DFT results

rev-vdW-DF2 gives Ag1 Au1 S1 [Ima2, orthorhombic] a ΔHf of 0.0 eV atom⁻¹.
DFT-PBEsol gives Al3 N4 Sc1 [Amm2, orthorhombic] (Amm2 order) a volume of 11 A^3/atom.
rev-vdW-DF2 gives S2 Se2 V1 Zr1 [P-3m1, trigonal] (remark: doubtful: the average over energy may be far from the value at the Fermi level itself, and can even change the other way) an electronic density of states near the Fermi level (within about 0.2 eV) of 0.345 states/eV per atom and a degree of spin polarisation around EF of 52.27 %.
DFT-r2SCAN predicts that Cu2 La3 O7 [I4/mmm, tetragonal] has an electronic density of states near the Fermi level (within about 0.4 eV) of 0.201 states/eV per atom.
SevenNet-0 (machine-learned potential) predicts that Er2 In1 Pt2 [P4/mbm, tetragonal] has a polycrystalline shear modulus in the Voigt-Reuss-Hill approximation of 27.00 GPa, a VRH-averaged elastic modulus E of 74.43 GPa, an elastic stiffness coefficient c11 of 133.4 GPa, an elastic stiffness coefficient c12 of 91.81 GPa, an elastic stiffness coefficient c13 of 88.27 GPa and an elastic stiffness coefficient c33 of 117.9 GPa.
vdW-DF3-opt1 predicts that vacancy-ordered double perovskite cesium hexachloroplatinate (+0.8% uniaxial strain along [110]) has a strain energy of 0.086 meV atom⁻¹ and a uniaxial tensile stress (negative in compression) of 0.178 GPa.
BLYP gives titanium tritelluride [P4/mmm, tetragonal] a magnetization M of 0.5 μB/atom.
r2SCAN+D3(BJ) predicts that C6H14N4O4Te2 [P-1, triclinic] (at 1 GPa) has an a-axis length of 5.796 angstrom, a unit cell dimension b of 7.512 angstrom, a lattice parameter c of 8.459 angstrom, a density of 2.413 g/cm^3, a mean nearest-neighbour (NN) spacing of 1.173 angstrom and a shortest O nearest-neighbour distance of 1.212 angstrom.
DFT-r2SCAN gives Ba1 Ga5 Ru2 [Immm, orthorhombic] a ΘD (elastic) of 243.9 K.
MS-PBEl predicts that Co3CuAl4 [Pmmm] has a magnetization M of 0.3 μB/atom.
DFT (LDA) gives In3 Ti2 [P4/m, tetragonal] a volume of 19 A^3/atom.
DD-PBE0 gives C2H5N7O4 [P21/c, monoclinic] (at 1 GPa) a calculated Eg (direct) of 4.584 eV.
AM05 predicts that VFe2Al [Fm-3m] (-1% biaxial strain in the (001) plane) has an electronic density of states near the Fermi level (within about 0.2 eV) of 0.118 states/eV per atom.
DFT-r2SCAN gives La1 O8 Ru1 Sr3 Zn1 [Amm2, orthorhombic] (+1.6% biaxial strain in the (100) plane) an a-axis length of 5.492 angstrom, a unit cell dimension b of 5.636 angstrom, a lattice parameter c of 12.79 angstrom, a density of 5.838 g/cm^3, a mean nearest-neighbour (NN) spacing of 2.131 angstrom and a shortest O nearest-neighbour distance of 1.922 angstrom.
DFT-HSE06 gives MnCdAl2 [I4/mmm] (remark: not the ground state; doubtful) a frequency of the lowest Γ-point optical mode (negative values denote imaginary frequencies) of 101.1 cm-1.
TPSS predicts that Hf1 Pt2 S2 Se4 [P-3m1, trigonal] (on the lattice of TiPt2S2Se4) has an electronic density of states near the Fermi level (within about 0.2 eV) of 0.123 states/eV per atom.